Simulation summary

Within DFT (LDA), the (110) facet of Ru-Ir-Ni-Al compound Ru4IrNiAl4 (space group P4mm, tetragonal) (6.2 Å thick layer) is found to have an electron work function of 5.16 eV.
Within hybrid DFT (HSE06), the (110) surface of SrLa2Ag (space group P4mm) (5.3 Å film) (remark: doubtful) is found to have an electron work function of 2.49 eV.
Within r2SCAN+D3(BJ), a sheet of TaW2S3Se3 (space group Cm) (2 layers) (remark: doubtful) is found to have an electron work function of 5.34 eV.
Within DFT-PBEsol, the (001) facet of lanthanum silver oxide La4Ag2O (space group I4/mmm, tetragonal) (15.1 Å thick layer) is found to have an electron work function of 2.47 eV.
Within DFT-PBEsol, the (010) facet of calcium silver gallium nitride Ca2AgGaN (space group P21/m, monoclinic) (5.4 Å thick layer) is found to have an electron work function of 2.95 eV.
Within DFT (r2SCAN), the (010) surface of Mo2P3As (space group Cm) (9.4 Å film) is found to have an electron work function of 4.33 eV.
Within DFT (r2SCAN), the (11-20) surface of Ir3Pt (space group R-3m) (6.8 Å film) is found to have an electron work function of 4.94 eV.
The (11-20) surface of MgNi4P2 (space group R-3m) (9.4 Å film) was studied in hybrid DFT (HSE06), where its electron work function equals 4.74 eV.
Within hybrid DFT (HSE06), the (11-20) surface of Sc2MnRh3 (space group P-3m1) (8.8 Å film) is found to have an electron work function of 3.97 eV.
The (110) facet of Mn-Fe-Pt-Ni compound MnFePtNi3 (space group P4mm, tetragonal) (5.6 Å thick layer) was studied in DFT-PBEsol, where its electron work function equals 4.90 eV.
The (0001) surface of MnAu3 (space group P63/mmc) (11.7 Å film) was studied in rev-vdW-DF2 (remark: not the ground state), where its electron work function equals 5.09 eV.
Within r2SCAN-L, an atomically thin sheet of indium selenide In3Se4 (space group R-3m, rhombohedral) (1L) (remark: doubtful) is found to have an electron work function of 4.99 eV.
Within hybrid DFT (HSE06), the (10-10) facet of chromium monogermanide (CrGe) (space group P6/mmm, hexagonal) (14.3 Å thick layer) is found to have an electron work function of 4.35 eV.
Within MGGAC, the (001) facet of Ba-Ni-Sn compound BaNiSn (space group P213, cubic) (10.3 Å thick layer) is found to have an electron work function of 3.04 eV.
Within optB88-vdW, the (10-10) facet of Hf3Ti3Ge2Si (space group P-62m, hexagonal) (6.0 Å thick layer) is found to have an electron work function of 4.00 eV.
Within DFT (r2SCAN), a (001)-oriented slab of scandium zirconium nitride Sc2ZrN3 (approx. thickness: 10 Å, orientation: {110} (parent cubic basis), substitution: Y for outermost Sc) is found to have an electron work function of 3.15 eV.
Within DFT-PBEsol, a (001) film of CrP4 (about 11 Å thick) is found to have an electron work function of 5.25 eV.
The (010) facet of vanadium niobium oxide VNbO4 (space group Pbcn, orthorhombic) (5.7 Å thick layer) was studied in DFT-PBEsol, where its electron work function equals 4.37 eV.
Within r2SCAN+D4, the (111) facet of Ag-Zn-In compound Ag3ZnIn8 (space group Pm-3m, cubic) (11.3 Å thick layer) is found to have an electron work function of 4.09 eV.
The (110) facet of Mg-Sc-Rh-Pd compound MgScRhPd (space group F-43m, cubic) (4.5 Å thick layer) was studied in DFT-PBEsol, where its electron work function equals 3.93 eV.
The (0001) surface of hcp Co (space group P63/mmc) (17.9 Å film) was studied in DFT-PBEsol, where its electron work function equals 5.13 eV. In the lab, it shows a work function of 5.2 eV (single crystal, (0001) face, angle-resolved photoemission).
Within hybrid DFT (HSE06), the (100) facet of sodium palladium thallium fluoride NaPdTl2F6 (space group I4/mmm, tetragonal) (5.9 Å thick layer) is found to have an electron work function of 5.69 eV.
The (110) surface of Cu8Ge (space group I4/mmm) (10.7 Å film) was studied in hybrid DFT (HSE06), where its electron work function equals 4.38 eV.
The (11-20) facet of manganese platinum germanide MnPtGe (space group P-6m2, hexagonal) (6.4 Å thick layer) was studied in hybrid DFT (HSE06), where its electron work function equals 4.56 eV.
Within hybrid DFT (HSE06), the (100) facet of Ta-Mo compound Ta4Mo (space group I4/m, tetragonal) (7.3 Å thick layer) is found to have an electron work function of 4.06 eV.
Within r2SCAN+SOC, the (010) facet of Ba-In-Ga compound BaIn2Ga (space group Amm2, orthorhombic) (5.0 Å thick layer) is found to have an electron work function of 3.32 eV.
Within HISS, the (100) surface of SrCuO2 (space group Cmcm) (3.6 Å film) (remark: doubtful) is found to have an electron work function of 1.48 eV.
Within rMS-RPBEl, the (11-20) facet of Au-In-Bi compound AuInBi (space group P63mc, hexagonal) (9.0 Å thick layer) (remark: doubtful) is found to have an electron work function of 3.77 eV.
The (11-20) facet of zirconium niobium carbide ZrNb3C3 (space group R3m, rhombohedral) (7.9 Å thick layer) was studied in HISS, where its electron work function equals 3.33 eV.
A (001) film of ZrTa8Nb2 (about 7 Å thick (on the ordered crystal's own axes), with Hf for the outermost Ta) was studied in DFT-PBEsol, where its electron work function equals 3.67 eV.
Within r2SCAN+rVV10, the (0001) facet of Co-Ga-Sn compound Co2Ga2Sn (space group P-3m1, trigonal) (9.7 Å thick layer) is found to have an electron work function of 4.88 eV.
The (100) facet of NbGeAs (space group P4/nmm, tetragonal) (8.9 Å thick layer) was studied in DFT-PBEsol, where its electron work function equals 4.55 eV.